Simulation summary

* Al5 Pt2 Y1 (Immm): r²SCAN plasma energy ħω_p 5.12 eV, √⟨v_F²⟩ 8.31 ×10⁵ m/s, ρ0 × λ 16.2 ×10⁻¹⁶ Ω m², minimum unscreened plasma frequency 4.93 eV, largest principal plasma frequency 5.26 eV, electrical resistivity times electron mean free path (ρ·λ) for transport along the best axis 15.4 ×10⁻¹⁶ Ω m²